formula & method & remark & result \\
\hline
*CH$_2$CH$_2$OH → *CHCH$_2$OH + *H over Ru(0001) & harmonic transition-state theory on rev-vdW-DF2 & this method missed its lab check on barriers & log10 of the forward rate constant in s⁻¹ (200 °C) 10.5; log10 of the forward rate constant in s⁻¹ (300 °C) 11.0; log10 of the forward rate constant in s⁻¹ (400 °C) 11.3; log10 of the backward rate constant in s⁻¹ (300 °C, per site at unit coverages) 7.3 \\
RhCl(PF3)2* + B* → Rh(PF3)2* + BCl* on Rh(111) & harmonic transition-state theory on optB88-vdW//rev-vdW-DF2 & the same calculation in rev-vdW-DF2 missed its lab check on barriers & log10 of the forward rate constant in s⁻¹ (200 °C, per site at unit coverages) 8.8; log10 of the forward rate constant in s⁻¹ (300 °C, per site at unit coverages) 9.6; log10 of the forward rate constant in s⁻¹ (400 °C, per site at unit coverages) 10.1; log10 of the backward rate constant in s⁻¹ (300 °C, per site at unit coverages) 5.6 \\
surface reaction cyclo[CH(O)CH$_2$CHCHCHCH](ads) → cyclo[CCH$_2$CH(O)CHCHCH](ads) + H(ads) on Mo(110) & harmonic transition-state theory on rev-vdW-DF2 & this method missed its lab check on barriers & log10 of the forward rate constant in s⁻¹ (200 °C) 8.1; log10 of the forward rate constant in s⁻¹ (300 °C) 9.0; log10 of the forward rate constant in s⁻¹ (400 °C) 9.6; log10 of the backward rate constant in s⁻¹ (300 °C, per site at unit coverages) 4.7 \\
the reaction Ni(PF3)3* → Ni(PF3)2* + PF3* on Al/Ni-terminated NiAl(110) & harmonic transition-state theory on optB88-vdW//rev-vdW-DF2 & the same calculation in rev-vdW-DF2 missed its lab check on barriers; an earlier saddle may be higher & log10 of the forward rate constant in s⁻¹ (200 °C) 10.3; log10 of the forward rate constant in s⁻¹ (300 °C) 10.7; log10 of the forward rate constant in s⁻¹ (400 °C) 11.0; log10 of the backward rate constant in s⁻¹ (300 °C, per site at unit coverages) 8.0 \\